Simulation summary

Formula	Case	Method	Remark	Result
Mo(CO)3* → Mo(CO)2* + CO* on Mo(110)	-	rev-vdW-DF2	this method puts whole depositions too far uphill	reaction energy (each species adsorbed separately) 0.35 eV
loss of one H atom from adsorbed C2H4 to the Ir(111) surface, leaving CH2CH* and H*	-	optB88-vdW//rev-vdW-DF2	not checked against measurements	reaction energy (each species adsorbed separately) -0.08 eV
reaction Ti(CH3NCH2)(N(CH3)2)3* → Ti(N(CH3)2)3* + CH3NCH2* on Al-terminated Al3Ti(110)	-	RPBE//rev-vdW-DF2	this method puts whole depositions too far uphill	reaction energy (each species adsorbed separately) -0.47 eV
dissociation step CH2C(C)CH2(ad) → CH2CCH2(ad) + C(ad) on β-Mo2N(001) with mixed Mo/N termination	-	r2SCAN+rVV10//rev-vdW-DF2	not checked against measurements	reaction energy (each species adsorbed separately) -0.33 eV
(CH3)3CNH2(a) → (CH3)3CNH(a) + H(a) on the Si-terminated (112) face of the tetragonal polymorph of WSi2	-	RPBE//rev-vdW-DF2	not checked against measurements	reaction energy (each species adsorbed separately) -0.48 eV
bare Ru(0001)	reaction Hf(NMe2)4 → Hf(NMe2)3* + NMe2* (Hf(NMe2)4 = tetrakis(dimethylamido)hafnium) at a full inhibitor layer of methoxytrimethylsilane (bound by SiMe3(OMe) → SiC4H11O* + ½ H2; 2.5 per nm²), less one molecule per cell,, 1.57 nm² cell	r2SCAN+rVV10	not checked against measurements	reaction energy (from the separated reactants to the adsorbed products) -1.37 eV
clean Cu(111)	reaction [C4H10O3P]* + Ru(tmm)(CO)3 → [C4H10O3P]Ru(tmm)(CO)2* + CO (Ru(tmm)(CO)3 = tricarbonyl(trimethylenemethane)ruthenium) at a full inhibitor layer of butylphosphonic acid (bound by BuPO3H2 → PC4H10O3* + ½ H2; 5.4 per nm²), less one molecule per cell,, 1.48 nm² cell	rev-vdW-DF2//r2SCAN+rVV10	not checked against measurements; the reference layer relaxed to a lower form	reaction energy (from the separated reactants to the separated products) 3.41 eV
*CH3NC(CH3)NCH → *CH3NC(CH3)N + *CH on the Al-terminated (100) facet of RuAl	-	optB88-vdW//rev-vdW-DF2	not checked against measurements; the program warned about an electronic state	reaction energy (each species adsorbed separately) -0.28 eV
OH-terminated amorphous TiO2 (4.1 OH nm⁻²)	reaction C4H10O3P* + H2 → BuPO3H2 + H* at a full inhibitor layer of butylphosphonic acid (bound by BuPO3H2 + OH* → PC4H10O3* + H2O; 3.4 per nm²), 1.46 nm² cell	rev-vdW-DF2//r2SCAN+rVV10	r2SCAN+rVV10 missed its lab check on layers' densities and losses; one patch of a glass that a learned potential made	reaction energy (from the separated reactants to the adsorbed products) 1.80 eV; reaction energy (from the separated reactants to the separated products) 3.17 eV; desorption energy of the gaseous product 1.37 eV
Si(001)-(2×1):H surface, apart from the reacting sites	reaction Cl* + H* → HCl(g) (recombinative desorption) at the two atoms of one dimer (Ge-Cl and Ge-H), 2.36 nm² cell	ωB97M-V//r2SCAN+rVV10 with a CCSD(T) cluster correction	not checked against measurements	reaction energy (to the separated products) 2.19 eV; reaction energy (to the adsorbed products, before desorption) 1.98 eV; desorption energy of the gaseous product 0.21 eV
scission of Pt(CH2CHCH2)2* into Pt(CH2CHCH2)(CH2CHCH)* and H* on the (011) face of PtSi terminated by Si (axes b < a < c)	-	rev-vdW-DF2	this method puts whole depositions too far uphill	reaction energy (each species adsorbed separately) -0.28 eV
bare W(110)	reaction MoO2Cl2 → MoO2Cl* + Cl* at a full inhibitor layer of 3-hexyne (bound by hexyne → C6H9* + ½ H2; 3.4 per nm²), less one molecule per cell,, 1.48 nm² cell	optB88-vdW//r2SCAN+rVV10	not checked against measurements	reaction energy (from the separated reactants to the adsorbed products) -4.53 eV
step MoO2Br2* + H* → MoO2Br* + HBr* on Mo3Si(110) with Si termination	-	RPBE//rev-vdW-DF2	this method puts whole depositions too far uphill	reaction energy (each species adsorbed separately) 0.60 eV
OH-terminated amorphous Al2O3 (7.2 OH nm⁻²)	reaction O-[C4H12NSi]* + AlMe3 → O-AlMe2* + [C4H12NSi]Me (AlMe3 = trimethylaluminium) at a full inhibitor layer of bis(dimethylamino)dimethylsilane (bound by SiMe2(NMe2)2 + H* → SiC4H12N* + C2H7N; 1.8 per nm²), less one molecule per cell,, 1.11 nm² cell	HSE06-D3(BJ)//r2SCAN+rVV10	not checked against measurements; one patch of a glass that a learned potential made; other bonds change too; the slab has a lower form	reaction energy (from the separated reactants to the adsorbed products) -1.90 eV; reaction energy (from the separated reactants to the separated products) -0.91 eV
reaction TiBr4* + H* → TiBr3* + HBr* on Si-terminated C54-TiSi2(111)	-	RPBE//rev-vdW-DF2	this method puts whole depositions too far uphill	reaction energy (each species adsorbed separately) 0.74 eV
amorphous MoO3 with an OH density of 4.1 nm⁻², as a model of native Mo oxide	reaction O-H* + MoOF4 → O-MoOF3* + HF, 1.46 nm² cell	rev-vdW-DF2//r2SCAN+rVV10	not checked against measurements; one patch of a glass that a learned potential made; other bonds change too; the product isn't quite the equation's	reaction energy (from the separated reactants to the separated products) 0.25 eV
otherwise H-covered 4H-SiC(0001)	reaction CH3* → CH2* + H* (decomposition of an adsorbed fragment; the group's H moves to a surface Si atom that is two bonds from its site) at two neighbouring top atoms (Si-CH3 and bare Si), 0.98 nm² cell	r2SCAN+rVV10	not checked against measurements	reaction energy 0.54 eV
β-Si3N4(0001) surface with OH and NH densities of 6.0 and 6.0 nm⁻², respectively	reaction N-H* + hexyne → N-(hexyne·H)* (hexyne = 3-hexyne), 1.50 nm² cell	HSE06-D3(BJ)//r2SCAN+rVV10	not checked against measurements; the slab has a lower form	reaction energy (from the separated reactants to the adsorbed products) -0.46 eV
OH-terminated amorphous HfO2 (6.7 OH nm⁻²)	reaction [C5H7O2]* + HfCl4 → Cl* + [C5H7O2]HfCl3* at a full inhibitor layer of acetylacetone (enol) (bound by Hacac + OH* → C5H7O2* + H2O; 3.3 per nm²), 1.19 nm² cell	r2SCAN+rVV10	not checked against measurements; in the adsorbed product the ligand only bridges to the surface; one patch of a glass that a learned potential made	reaction energy (from the separated reactants to the adsorbed products) -1.84 eV
reaction C2H4* → 2 CH2* on Al-terminated γ-TiAl(110)	-	r2SCAN+rVV10//rev-vdW-DF2	not checked against measurements; the slab's lower magnetic state isn't used	reaction energy (each species adsorbed separately) -1.14 eV
*CH2NH → *CH2N + *H on the Al/Co-terminated CoAl(110) facet	-	r2SCAN+rVV10//rev-vdW-DF2	not checked against measurements; the slab's lower magnetic state isn't used	reaction energy (each species adsorbed separately) -0.55 eV
reaction H2* → 2 H* on Al/Sc-terminated Al3Sc(111) precovered with 13.8 Al per nm²	1.16 nm² cell	rev-vdW-DF2	not checked against measurements	reaction energy (each species adsorbed separately) 0.16 eV
reaction CuH* + H* → Cu* + H2* on Al-terminated θ-CuAl2(001)	-	r2SCAN+rVV10//rev-vdW-DF2	this method puts whole depositions too far uphill; the surface itself rearranges	reaction energy (each species adsorbed separately) 0.26 eV
elementary step CCHCHC* → 2CHC* on TiN(100) (N/Ti-terminated)	-	RPBE//rev-vdW-DF2	not checked against measurements	reaction energy (each species adsorbed separately) 0.30 eV
amorphous SiBCN with 8% H (modelled as Si28B24N54C8H10)	reaction B-N + HF → B-F + H-N of one molecule with one B-N bond, at one 1.51 Å bond picked as typical, with the attacked B bonded to 2 N and 1 C, and the leaving N to 1 B and 2 Si at angles of 124° and 140° to the bond	r2SCAN on r2SCAN+rVV10 geometries	the same calculation in r2SCAN+rVV10 missed its lab check on reaction energies; the glass is a bond-switching model; this glass's gap and easiest reactions may be those of defects; the attacked bond doesn't fully break	reaction energy (from the free gas and the empty glass, negative if favourable) -0.70 eV
OH-terminated amorphous SiO2 (4.1 OH nm⁻²)	reaction OH* + imidazole → N2C3H3* + H2O, 1.45 nm² cell	ωB97M-V//r2SCAN+rVV10	not checked against measurements; one patch of a glass that a learned potential made; the reference surface relaxed to a lower form; the slab has a lower form	reaction energy (from the separated reactants to the adsorbed products) 0.41 eV; reaction energy (from the separated reactants to the separated products) 0.73 eV; reaction energy (from the separated reactants to the separated products, with the surface annealed) 0.49 eV; desorption energy of the gaseous product 0.32 eV
dissociation of adsorbed NiI into adsorbed Ni and adsorbed I on Ni/Si-terminated NiSi(111)	-	r2SCAN+rVV10//rev-vdW-DF2	this method puts whole depositions too far uphill	reaction energy (each species adsorbed separately) 0.12 eV
CHNH2(ads) → CNH2(ads) + H(ads) on HfSi(210) (Si termination, b < c < a setting)	-	rev-vdW-DF2	not checked against measurements	reaction energy (each species adsorbed separately) 0.43 eV
clean AlAs (110)	reaction N (adatom) + As (top layer) → N (top layer) + As (adatom) (an adatom's exchange into the top layer), 1.36 nm² cell	rev-vdW-DF2//r2SCAN+rVV10	not checked against measurements	reaction energy -1.16 eV; reaction energy (to the product, at the best site found) -1.31 eV
organosilicate glass (SiCOH) with CH3/Si = 2/3 (Si27C18O45H54 model)	reaction Si-O + H2O → Si-OH + H-O of one molecule with one Si-O bond, at one 1.64 Å bond picked for a low product, with the attacked Si bonded to 3 O and 1 C, and the leaving O to 2 Si at an angle of 140° to the bond	rev-vdW-DF2 on r2SCAN+rVV10 geometries	the same calculation in r2SCAN+rVV10 missed its lab check on reaction energies; the glass is a bond-switching model	reaction energy (from the free gas and the empty glass, negative if favourable) -0.45 eV
Si(100)-(2×1), with one H on each dimer atom	etch step (*O)2(*SiH)SiH + F2(g) → (*O)2SiHF + *SiHF (F2 breaking the Si-Si dimer bond; O inserted in two of its back bonds), 1.18 nm² cell	HSE06-D3(BJ)//r2SCAN+rVV10	not checked against measurements	reaction energy (from the separated reactants to the product) -8.51 eV; reaction energy (from the separated reactants to the product, at the best site found) -8.57 eV
reaction Ni(dmap)* → Ni(CH3N(CH3)CH2C(CH3)O)* + H* on Si-terminated NiSi2(111)	dmap: 1-dimethylamino-2-propoxide	r2SCAN+rVV10//rev-vdW-DF2	this method puts whole depositions too far uphill	reaction energy (each species adsorbed separately) 0.72 eV